First-principles data

Compound & Symmetry & System & Theory & S (undoped, T = 600 K) [μV K⁻¹] \\
\hline
BiSb3Te6 & R3m & temperature: 600, bands: hse06 & Boltzmann transport at a constant relaxation time (r2SCAN's bands fitted to HSE06's, with spin-orbit coupling) & 113 \\
rhombohedral Pb$_3$CdSe$_4$ & R-3m & temperature: 600, bands: hse06 & Boltzmann transport at a constant relaxation time (r2SCAN's bands fitted to HSE06's, with spin-orbit coupling) & -42 \\
rhombohedral LiGe$_3$SbTe$_5$ & R3m & temperature: 600 & a constant relaxation time in r2SCAN with spin-orbit coupling & 41 \\
rhombohedral CaBi$_2$Te$_4$ & R-3m & temperature: 600, bands: hse06 & Boltzmann transport at a constant relaxation time (r2SCAN's bands fitted to HSE06's, with spin-orbit coupling) & -71 \\